reaction Zr(N(CH3)2)3(Cp)* + H* → Zr(N(CH3)2)2(Cp)* + HN(CH3)2* on Al-terminated D023-ZrAl3(110) by RPBE//rev-vdW-DF2 (remark: the saddle is only one stage's, and another may be higher; DFT didn't follow the whole path) => activation barrier from the separately adsorbed reactants 1.31 eV